- sinoite (Si2N2O), substitutional vanadium impurity at the Si site, total magnetization (μB): 0 for q = +1, 1 for q = 0: r2SCAN (remark: such energies were too low in their lab check) vertical emission energy for radiative electron capture at charge state +1 3.40 eV, E_abs for electron photoemission to the conduction band from q = 0 (vertical) 5.05 eV, vertical optical emission energy, defect to valence band, charge 0 before capture 0.58 eV, vertical valence-band-to-defect transition energy, initial charge +1 2.23 eV
- HfZrO4 [Pc], Ag on Hf's site, net spin 2 μB at charge +1 and 1 μB at charge 0, in a metastable form at charge 0: HISS (remark: the same atoms are lower as another defect; such values missed their lab check) vertical emission energy for radiative electron capture at charge state +1 4.05 eV
- wurtzite AlN [No. 186], substitutional Sr impurity at the Al site, total magnetization (μB): 3 for q = +2, 2 for q = +1, metastable minimum for q = +1: r2SCAN (remark: the spin is unsure; one charge would lose its carrier to a band; such energies were too low in their lab check) vertical emission energy for radiative electron capture at charge state +2 4.70 eV, vertical valence-band-to-defect transition energy, initial charge +2 0.21 eV
- monoclinic HfO2 [No. 14], complex of a vacancy on the O sublattice and a vacancy on the O sublattice, first O site 4-coordinate by Hf, mean 2.20 Å, second O site 3-coordinate by Hf, mean 2.08 Å, spin-only moments 0 μB (charge +2) and 1 μB (charge +1), charge +2 in a higher-lying local minimum: r2SCAN (remark: the pair isn't bound at some charges; the host also self-traps holes; such energies were too low in their lab check) vertical optical emission energy, defect to valence band, charge +1 before capture 2.03 eV, vertical valence-band-to-defect transition energy, initial charge +2 3.60 eV
- monoclinic ZrO2, substitutional Mn impurity at the Zr site, total magnetization (μB): 4 for q = -1, 5 for q = -2: DD-r2SCAN (remark: the host also self-traps holes; such values missed their lab check) vertical optical emission energy, defect to valence band, charge -2 before capture 1.58 eV, vertical valence-band-to-defect transition energy, initial charge -1 4.67 eV
- diamond cubic Si [No. 227], complex of a B substitutional and a Si interstitial, total magnetization (μB): 1 for q = 0, 0 for q = -1: DD-r2SCAN (remark: one charge is never the lowest (negative U); such values missed their lab check) vertical emission energy for radiative electron capture at charge state 0 0.12 eV, E_abs for electron photoemission to the conduction band from q = -1 (vertical) 0.59 eV, vertical optical emission energy, defect to valence band, charge -1 before capture 0.56 eV, vertical valence-band-to-defect transition energy, initial charge 0 1.03 eV
- MgO [No. 225], substitutional N impurity at the O site, total magnetization (μB): 0 for q = +3, 1 for q = +2: r2SCAN (remark: it has rearranged away from the named sites; the spin is unsure; one charge is never the lowest (negative U); one charge would lose its carrier to a band; such energies were too low in their lab check) vertical emission energy for radiative electron capture at charge state +3 1.83 eV, vertical valence-band-to-defect transition energy, initial charge +3 3.86 eV
- monoclinic Ga2O3, complex of a substitutional Ca impurity at the Ga site and the H interstitial, 6-coordinate Ga site, mean Ga–O bond length 2.00 Å, spin-only moments 1 μB (charge +1) and 0 μB (charge 0): HSE06 (remark: such energies were too low in their lab check) vertical emission energy for radiative electron capture at charge state +1 2.41 eV
- α-quartz SiO2 [No. 154], complex of a substitutional Ge impurity at the Si site and a vacancy on the O sublattice, total magnetization (μB): 1 for q = +1, 0 for q = 0, metastable minimum for q = +1: HSE06 (remark: one charge is never the lowest (negative U); such energies were too low in their lab check) vertical emission energy for radiative electron capture at charge state +1 4.46 eV, vertical valence-band-to-defect transition energy, initial charge +1 3.37 eV
- alpha-quartz GeO2 [No. 152], substitutional Al impurity at the Ge site, total magnetization (μB): 2 for q = +1, 1 for q = 0, metastable minimum for q = +1: DD-r2SCAN (remark: such values missed their lab check) vertical emission energy for radiative electron capture at charge state +1 4.54 eV, E_abs for electron photoemission to the conduction band from q = 0 (vertical) 7.49 eV, vertical optical emission energy, defect to valence band, charge 0 before capture 0.34 eV, vertical valence-band-to-defect transition energy, initial charge +1 3.29 eV
- zinc-blende GaSb [No. 216], Sb antisite on the Ga site, total magnetization (μB): 0 for q = +2, 1 for q = +1: DD-r2SCAN (remark: such values missed their lab check) vertical emission energy for radiative electron capture at charge state +2 0.33 eV, E_abs for electron photoemission to the conduction band from q = +1 (vertical) 0.51 eV, vertical optical emission energy, defect to valence band, charge +1 before capture 0.20 eV, vertical valence-band-to-defect transition energy, initial charge +2 0.37 eV
- InGaZnO4 [P2/m], Hf on In's site next to a vacancy of Ga, with its cations ordered, on the In site with 6 O neighbours at a mean 2.19 Å, net spin 1 μB at charge -1 and 0 μB at charge -2: DD-r2SCAN (remark: such values missed their lab check) vertical emission energy for radiative electron capture at charge state -1 0.58 eV, E_abs for electron photoemission to the conduction band from q = -2 (vertical) 3.17 eV, vertical optical emission energy, defect to valence band, charge -2 before capture 0.91 eV, vertical valence-band-to-defect transition energy, initial charge -1 3.50 eV
- 4H-SiC, complex of a substitutional N impurity at the C site and the N interstitial, hexagonal C site, spin moment 1 μB in charge state +1 and 0 μB in charge state 0, metastable in charge state +1: HSE06 (remark: such energies were too low in their lab check) vertical emission energy for radiative electron capture at charge state +1 2.32 eV, vertical valence-band-to-defect transition energy, initial charge +1 0.83 eV
- hafnon (HfSiO4), substitutional Mn impurity at the Hf site, total magnetization (μB): 4 for q = +1, 3 for q = 0: DD-r2SCAN (remark: the spin is unsure; such values missed their lab check) vertical emission energy for radiative electron capture at charge state +1 5.78 eV, E_abs for electron photoemission to the conduction band from q = 0 (vertical) 8.32 eV, vertical optical emission energy, defect to valence band, charge 0 before capture 0.27 eV, vertical valence-band-to-defect transition energy, initial charge +1 2.80 eV
- BN [No. 216], substitutional Ni impurity at the B site, total magnetization (μB): 2 for q = +1, 3 for q = 0: HISS (remark: such values missed their lab check) vertical emission energy for radiative electron capture at charge state +1 5.99 eV, vertical valence-band-to-defect transition energy, initial charge +1 0.66 eV
- anatase (TiO2), substitutional Cu impurity at the Ti site, total magnetization (μB): 2 for q = -1, 1 for q = -2: HISS (remark: a lower electronic state was found; such values missed their lab check) vertical emission energy for radiative electron capture at charge state -1 1.30 eV, E_abs for electron photoemission to the conduction band from q = -2 (vertical) 3.77 eV